{"compound": "RaAgSCl", "space_group": "P4/nmm", "method": "SCAN0", "remark": "doubtful: differences from other cells or methods may come from unequal k-meshes, smearings or other settings", "calculated energy gap [eV]": 3.24}
{"compound": "Ti3V2N4", "space_group": "C2/m", "system": "at 8 GPa", "method": "r2SCAN+rVV10", "near-Fermi-level density of states (DOS, window half-width ≈ 0.2 eV) [states/eV per atom]": 0.259}
{"compound": "trigonal Hg3 Mg3 S4 Se2", "space_group": "P3m1, no. 156", "method": "M11-L", "harmonic average of the effective mass of holes over crystal directions [m_0]": 0.561}
{"compound": "rhombohedral Nb3 Se8 Zr1", "space_group": "R-3m, no. 166", "system": "+1.2% biaxial strain in the (0001) plane", "method": "HSE06 hybrid DFT", "near-Fermi-level density of states (DOS, window half-width ≈ 0.4 eV) [states/eV per atom]": 0.378}
{"compound": "hexagonal As1 Ga1 H1 Rb1", "space_group": "P63mc, no. 186", "system": "on the lattice of RbAlAsH", "method": "DFT (PBEsol)", "C33 [GPa]": 46.86, "C44 [GPa]": 21.99, "ν_H": 0.231, "polycrystalline longitudinal sound velocity [km/s]": 3.936, "polycrystalline shear wave velocity [km/s]": 2.328, "Debye temperature from elastic wave velocities [K]": 270.4}
{"compound": "monoclinic Cd2 O8 Zr3", "space_group": "C2/m, no. 12", "system": "+1.5% biaxial strain in the (010) plane, other dimensions held", "method": "r2SCAN meta-GGA", "calculated energy gap [eV]": 3.58}
{"compound": "monoclinic copper cadmium tin sulphide", "space_group": "C2, no. 5", "method": "r2SCAN meta-GGA", "volume per atom [Å³/atom]": 21.2}
{"compound": "monoclinic ordered Sr0.5Ca0.5As2", "space_group": "C2/m, no. 12", "method": "AM05", "near-Fermi-level density of states (DOS, window half-width ≈ 0.2 eV) [states/eV per atom]": 0.399}
{"compound": "CsCuC2", "space_group": "P4/mmm", "method": "DFT (PBEsol)", "m_e* [m_0]": 0.44}
{"compound": "Sr5CaO6", "space_group": "C2/m", "system": "-3% biaxial strain in the (010) plane, other dimensions held", "method": "r2SCAN meta-GGA", "elastic strain energy [meV atom⁻¹]": 24.56, "mean in-plane normal stress in the tension-positive convention [GPa]": -8.108}
{"compound": "BAl3SbAs3", "space_group": "P3m1", "method": "r2SCAN meta-GGA", "C33 [GPa]": 186.1, "C44 [GPa]": 34.89, "ν_H": 0.276, "hardness (Vickers, empirical estimate) [GPa]": 5.861, "polycrystalline longitudinal sound velocity [km/s]": 5.537, "polycrystalline shear wave velocity [km/s]": 3.079}
{"compound": "rhombohedral Co1 Ge1 Sr2", "space_group": "R3m, no. 160", "method": "HSE06 hybrid DFT", "remark": "doubtful: differences from other cells or methods may come from unequal k-meshes, smearings or other settings", "bulk modulus B [GPa]": 24}
{"compound": "tetragonal Fe3 Ge1 O4", "space_group": "I-42m, no. 121", "method": "PET-OMat-S (machine-learned potential)", "remark": "not the ground state", "volume per atom [Å³/atom]": 14.1}
{"compound": "triclinic C1 Ge1 Si6 Sn4", "space_group": "P1, no. 1", "system": "-1.5% biaxial strain in the (010) plane, other dimensions held", "method": "DFT-LDA", "near-Fermi-level density of states (DOS, window half-width ≈ 0.4 eV) [states/eV per atom]": 0.083, "elastic strain energy [meV atom⁻¹]": 6.243, "mean in-plane normal stress in the tension-positive convention [GPa]": -3.203}
{"compound": "VWGe4", "space_group": "C2/m", "system": "-0.8% biaxial strain in the (100) plane", "method": "DFT (PBEsol)", "near-Fermi-level density of states (DOS, window half-width ≈ 0.2 eV) [states/eV per atom]": 0.373, "elastic strain energy [meV atom⁻¹]": 2.293, "mean in-plane normal stress in the tension-positive convention [GPa]": -3.077}
{"compound": "orthorhombic Ba1 Ga2 Mg5", "space_group": "Immm, no. 71", "method": "PBEsol+SOC", "near-Fermi-level density of states (DOS, window half-width ≈ 0.2 eV) [states/eV per atom]": 0.414}
{"compound": "cubic CaSiO3 perovskite", "space_group": "Pm-3m", "system": "-2.25% biaxial strain in the (001) plane, other dimensions held", "method": "TPSS", "harmonic average of the effective mass of holes over crystal directions [m_0]": 0.875}
{"compound": "monoclinic Ca1 La3 Pt2 Si2", "space_group": "Cm, no. 8", "method": "PET-MAD-S 1.6 (machine-learned potential)", "modulus of rigidity (Hill average) [GPa]": 21.21, "Hill Young's modulus E_H [GPa]": 57.27, "highest Gamma-point phonon wavenumber of the calculated cell [cm⁻¹]": 287.2, "energy relative to the Pm ordering [meV atom⁻¹]": 2.674, "ν_H": 0.350, "polycrystalline longitudinal sound velocity [km/s]": 3.519}
{"compound": "Fe3Co3Pt2", "space_group": "Pmm2", "method": "MACE-MPA-0 (machine-learned potential)", "formation energy per atom [eV atom⁻¹]": -0.03}
{"compound": "MgZnIn2", "space_group": "R-3m", "method": "r2SCAN meta-GGA", "remark": "doubtful", "mean Fermi speed [10⁵ m/s]": 12.08}
{"compound": "tetragonal Cd1 Pb4 Te5", "space_group": "I4/mmm, no. 139", "method": "HSE06 hybrid DFT", "density [g cm⁻³]": 7.846, "mean NN distance [angstrom]": 3.112, "lattice parameter a [angstrom]": 4.573, "c lattice constant [angstrom]": 31.96, "mean Te-site bond distance (CN = 6) [angstrom]": 3.222}
{"compound": "tetragonal K1 O1 S2 V2", "space_group": "P4/mmm, no. 123", "system": "+1.6% biaxial strain in the (001) plane", "method": "r2SCAN meta-GGA", "near-Fermi-level density of states (DOS, window half-width ≈ 0.4 eV) [states/eV per atom]": 0.315, "maximum local spin moment [μB]": 1.768, "elastic strain energy [meV atom⁻¹]": 6.965, "mean in-plane normal stress in the tension-positive convention [GPa]": 3.764}
{"compound": "cubic Hg1 Pd7", "space_group": "Fm-3m, no. 225", "method": "GFN1-xTB (tight binding)", "volume per atom [Å³/atom]": 15.7}
{"compound": "cubic B1 Ni6 Sc2", "space_group": "Fm-3m, no. 225", "system": "+0.8% uniaxial strain along [110]", "method": "r2SCAN meta-GGA", "density [g cm⁻³]": 7.106, "mean NN distance [angstrom]": 2.112, "shortest Sc–neighbor distance in the first coordination shell [angstrom]": 2.633, "longest Sc–neighbour distance in the first coordination sphere [angstrom]": 2.677, "mean lateral strain ε_lat [%]": -0.432}